compound	symmetry	case	functional	result	measured
A15 V3Pd	Pm-3n	-	HSE12s	density of states within about 0.4 eV of the Fermi level 0.820 states/eV per atom	-
WAs$_{2}$	C2/m	neutral interstitial W, 36-atom supercell	HSE06	density of states within about 0.4 eV of the Fermi level 0.299 states/eV per atom	-
MnCo$_{2}$Ge	I4/mmm	-	HSE12s	density of states within about 0.4 eV of the Fermi level 0.295 states/eV per atom; spin polarisation near the Fermi level -38.72 %; largest spin moment on one atom 4.287 μB	MnCo2Ge (Fm-3m): ordered moment 3.61 μB (for Mn, spin moment, neutron scattering)
Pt$_{2}$Al	Pnma	-	LDA	density of states within about 0.4 eV of the Fermi level 0.361 states/eV per atom	-
Mg$_{4}$LaY	F-43m	Ca dopant on an Y site, substituted fraction x = 1/8	HSE06	density of states within about 0.4 eV of the Fermi level 0.777 states/eV per atom	-
Hf$_{6}$FeIn$_{2}$	P-62m	Zn dopant on an In site, substituted fraction x = 1/6	r2SCAN	density of states within about 0.4 eV of the Fermi level 0.981 states/eV per atom	-
AuCu$_{5}$Ga$_{2}$	I4/mmm	neutral Ga-on-Cu antisite defect (next to 8 Cu and 4 Ga), 32-atom supercell	HSEsol	density of states within about 0.4 eV of the Fermi level 0.237 states/eV per atom	-
Pt$_{4}$Cu$_{2}$Al$_{9}$	P-1	Li dopant on a Cu site, substituted fraction x = 1/4	PBEsol	density of states within about 0.4 eV of the Fermi level 0.226 states/eV per atom	-